formula  space group  functional  lattice thermal conductivity κ<sub>a</sub> at room temperature from r2SCAN BTE calculations [W/(m·K)]  κ<sub>ph</sub>(300 K) parallel to b from the Peierls–Boltzmann equation at the r²SCAN level [W/(m·K)]  lattice thermal conductivity κ<sub>L</sub> in the c direction at room temperature from the phonon BTE with the r2SCAN functional [W/(m·K)]  phonon mean free path at 50% cumulative lattice thermal conductivity at room temperature (BTE, r2SCAN) [nm]  lattice contribution to the thermal conductivity at room temperature (directional average, single isotope per element, r2SCAN + BTE) [W/(m·K)]  4ph scattering rate Γ<sub>4ph</sub> normalised by the total rate for heat-carrying modes at room temperature (BTE with r2SCAN force constants) [%]
AlLiTe<sub>2</sub>  I-42d  r²SCAN+rVV10  5.61  5.61  7.56  78.9  6.52  15.4